First-principles data

18H-SiC by r2SCAN shifted to the HSE06 gap -> E$_{onset}$ (direct absorption, α = 1/μm) 4.72 eV, calculated absorption onset energy minus bandgap 1.83 eV, E$_{onset}$ (direct absorption, α = 10/μm) 5.41 eV, absorption coefficient at 589 nm from direct transitions 0.00 per μm, photovoltaic efficiency limit of a 0.5 μm film from direct optical transitions 0.0 %
SrBePaN$_{3}$ (space group P2$_{1}$/m) by r2SCAN shifted to the HSE06 gap -> E$_{onset}$ (direct absorption, α = 1/μm) 3.38 eV, calculated absorption onset energy minus bandgap 0.27 eV, E$_{onset}$ (direct absorption, α = 10/μm) 3.61 eV, absorption coefficient at 589 nm from direct transitions 0.00 per μm, photovoltaic efficiency limit of a 0.5 μm film from direct optical transitions 1.6 %
Rb$_{2}$KNpO$_{5}$ (space group Immm) by r2SCAN shifted to the HSE06 gap with spin–orbit coupling -> E$_{onset}$ (direct absorption, α = 1/μm) 2.89 eV, calculated absorption onset energy minus bandgap 0.17 eV, E$_{onset}$ (direct absorption, α = 10/μm) 4.15 eV, absorption coefficient at 589 nm from direct transitions 0.00 per μm, photovoltaic efficiency limit of a 0.5 μm film from direct optical transitions 5.3 %
Na$_{2}$LiP$_{3}$O$_{9}$·4H$_{2}$O (space group P$\bar{1}$) by r2SCAN shifted to the HSE06 gap -> E$_{onset}$ (direct absorption, α = 1/μm) 7.82 eV, calculated absorption onset energy minus bandgap 0.71 eV, E$_{onset}$ (direct absorption, α = 10/μm) 9.04 eV, absorption coefficient at 589 nm from direct transitions 0.00 per μm, photovoltaic efficiency limit of a 0.5 μm film from direct optical transitions 0.0 %
KNa$_{2}$TlI$_{4}$ (space group P2/m) by r2SCAN+rVV10 shifted to the HSE06 gap -> E$_{onset}$ (direct absorption, α = 1/μm) 4.08 eV, calculated absorption onset energy minus bandgap 0.17 eV, E$_{onset}$ (direct absorption, α = 10/μm) 4.50 eV, absorption coefficient at 589 nm from direct transitions 0.00 per μm, photovoltaic efficiency limit of a 0.5 μm film from direct optical transitions 0.0 %
LiAgYCl$_{5}$ (space group C2/c) by r2SCAN+rVV10 shifted to the HSE06 gap -> E$_{onset}$ (direct absorption, α = 1/μm) 5.47 eV, calculated absorption onset energy minus bandgap 0.51 eV, E$_{onset}$ (direct absorption, α = 10/μm) 5.70 eV, absorption coefficient at 589 nm from direct transitions 0.00 per μm, photovoltaic efficiency limit of a 0.5 μm film from direct optical transitions 0.0 %
Li2O2 (space group Pnma) by r2SCAN shifted to the HSE06 gap -> E$_{onset}$ (direct absorption, α = 1/μm) 5.37 eV, calculated absorption onset energy minus bandgap 1.07 eV, E$_{onset}$ (direct absorption, α = 10/μm) 8.87 eV, absorption coefficient at 589 nm from direct transitions 0.00 per μm, photovoltaic efficiency limit of a 0.5 μm film from direct optical transitions 0.0 %
CuMoO4-III (space group P-1) by r2SCAN shifted to the HSE06 gap -> E$_{onset}$ (direct absorption, α = 1/μm) 3.37 eV, calculated absorption onset energy minus bandgap 0.00 eV, E$_{onset}$ (direct absorption, α = 10/μm) 3.48 eV, absorption coefficient at 589 nm from direct transitions 0.00 per μm, photovoltaic efficiency limit of a 0.5 μm film from direct optical transitions 1.8 %